| compound | symmetry | system | functional | remark | surface energy [J/m²] |
|---|---|---|---|---|---|
| rutile VO₂(001) surface | - | film thickness 7.0 Å | MACE-MPA-0 (machine-learned potential) | - | 1.36 |
| Pb2AuI7 | P-1 | (100) surface, 8.6 Å film | PBEsol+D3(BJ) | doubtful: it includes the strain energy of another functional's geometry | 0.33 |
| Nb₂CSi(112̄0) surface | P6₃/mmc, #194 | film thickness 4.8 Å | DFT-HSE06 | doubtful: it includes the strain energy of another functional's geometry | 2.54 |
| NaCd₄P₃(112̄0) surface | R3̄m, #166 | film thickness 10.8 Å | r2SCAN+D3(BJ)+SOC | doubtful: it includes the strain energy of another functional's geometry | 0.79 |
| W3Mo | P4/nmm | (100) surface, 4.7 Å film | EAM (force field) | - | 2.86 |
| Cu₇Al₃(110) surface | C2/m, #12 | film thickness 14.3 Å | rMS-RPBEl | doubtful: it includes the strain energy of another functional's geometry | 1.64 |
| HfGe | Cmcm | (110) surface, 10.4 Å film | DFT (LDA) | doubtful: it includes the strain energy of another functional's geometry | 2.39 |
| La₂CuSi(112̄0) surface | R3m, #160 | film thickness 8.4 Å | DFT-PBEsol | - | 1.09 |
| Sr₂IrO₃(100) surface | Immm, #71 | film thickness 3.6 Å | BEEF-vdW | doubtful: it includes the strain energy of another functional's geometry | 0.97 |
| Zn5SSe2Te2 | I-4m2 | (100) surface, 6.1 Å film | DFT-r2SCAN | - | 0.40 |
| InAl₂Sb₃(100) surface | C2, #5 | film thickness 13.3 Å | PBEsol+D3 | doubtful: it includes the strain energy of another functional's geometry | 0.69 |
| La6Ru2Zn | C2/m | (010) surface, 7.8 Å film | DFT-PBEsol | - | 0.87 |
| V4ZnAlC2 | P-6m2 | (11-20) surface, 7.2 Å film | PET-OMat-S (machine-learned potential) | - | 2.69 |
| Ta₃Pt₄(110) surface | I4/mmm, #139 | film thickness 9.5 Å | r2SCAN+SOC | doubtful: it includes the strain energy of another functional's geometry | 2.01 |
| BiGaO₃(001) surface | P2₁/c, #14 | film thickness 15.1 Å | SevenNet-0 (machine-learned potential) | - | 0.34 |
| PdNi₄(100) surface | I4/mmm, #139 | film thickness 8.9 Å | MEAM (force field) | - | 1.94 |